Simulation summary

silicon (110) terminated by hydrogen on each top silicon atom, then given 3.2 more hydrogen atoms per nm², recoil ejection of H from the surface, outermost H atom with 1 H-Si bond to the surface, recoil along the outward surface normal, 1.25 nm² cell, 0 K | RPBE on r2SCAN geometries (remark: the same calculation in r2SCAN missed its lab check on differences between elements' cohesive energies) | frozen-geometry removal energy E_rem of neutral H: 3.69 eV